* TaZn2Al (P4/mmm): DFT-r2SCAN shear elastic modulus 95 GPa, Young's modulus E 234 GPa
* CdGa2SnP4 (I-42m): HSEsol formation energy per atom -0.30 eV per atom
* Mg4Hg11CoS16 (I-42m): DFT-HSE06 calculated electronic band gap 1.57 eV
* Sr2CaAlO4F (Ima2): r2SCAN+U ΔSCF, scaled to measurement estimated position of the lowest-energy 4f–5d absorption of trivalent cerium 3.29 eV
* MgZr15Si16 (Cm): DFT-r2SCAN shear elastic modulus 91 GPa, Young's modulus E 225 GPa
* Tb3Cu2Ge4 (C2/m): DFT-r2SCAN average volume per atom 19.7 Å3/atom
* BaCo2Si2 (I4/mmm): DFT-r2SCAN formation energy per atom -0.41 eV per atom
* TbCuTe2 (P3m1): rev-vdW-DF2 calculated density 7.08 g/cc, E_compound − E_competing phases 48 meV/atom
* Ti2WIn (P4/mmm): DFT-r2SCAN elongation of the equilibrium morphology 1, equilibrium crystal shape (ECS) flatness 1.3, Wulff area ratio A_{hkl}/A_total for the dominant form 27 %, average surface energy of the equilibrium crystal shape 2.08 J m⁻², 5 nm particle formation energy 0.071 eV per atom, sphericity of the Wulff shape 0.94
* Zn2NCl (Pna21): an optimally tuned hybrid (PBE-based, with a spin-orbit correction) calculated optimally tuned hybrid-functional separation between the lowest direct gap and the fundamental gap 0.01 eV
* In10Ge2O19 (Cmc21): DFT-HSE06 total magnetic moment per atom 0.00 μ_B/atom
* Ni20Zn3B6(111) slab (Fm-3m): RPBE adsorption energy of atomic hydrogen at the GGA-RPBE level -0.49 eV
* β-Ga2Se3(010) slab (Cc): HSE06, as a correction to r2SCAN+rVV10 HSE06 ionization potential 5.84 eV, HSE06 electron affinity of the most stable surface 3.91 eV
* BaGa2Te2Se2 (Cccm): DFT-HSE06 calculated smallest direct gap 1.92 eV, calculated band gap in the presence of spin-orbit coupling 1.69 eV
* Ag3Cu3P2S8 (P1): DFT-r2SCAN formation energy per atom -0.31 eV per atom
* BiSb3Te6 (Pmc21): r2SCAN+rVV10 average volume per atom 34.0 Å3/atom